Computed values

Within r²SCAN+rVV10, a free-standing 2D crystal of CoSb₂F₁₂ (cobalt(II) hexafluoroantimonate) [P1̄] (2 layers) is found to have a cleaving energy of 0.3 J/m2.

Within r²SCAN+D3(BJ), a neutral V vacancy in VTaO4 [P2/c] (24-atom cell, from the pure elements) is found to have a formation enthalpy of 5.3 eV.

Boron substituting for germanium (B_Ge) (4-fold site) in titanite-type CaGe₂O₅ [C2/c] (1 in 8) was studied in DFT-HSE06, where its calculated maximum bandgap in the neighbourhood of the Fermi energy equals 2.965 eV, its calculated ε(lowest unoccupied) − ε(highest occupied) equals 1.804 eV, its net spin magnetization integrated over the cell equals 1 μ_B and its maximum local spin moment equals 0.699 μ_B.

S substituting for N in MgGa2GeN4 [I-42m] (12.5% S) was studied in BEEF-vdW (remark: doubtful: the cells may differ in a second way, such as a distortion that only some of them made, so their differences needn't come from the stated change), where its calculated maximum bandgap in the neighbourhood of the Fermi energy equals 1.550 eV.